Calculated properties

crystal & system & method & remark & mean Br-In ICOHP (added Br bonded to 1 In) [eV] & mean Br-In bond order ICOBI (added Br bonded to 1 In) \\
\hline
InP(110) + 10.9 Br/nm² (adsorbed on the bare surface) & 1.47 nm² cell & r²SCAN+rVV10 & a rebuilt layer, which a real surface needn't reach; from a provisional projection & -5.36 & 0.89 \\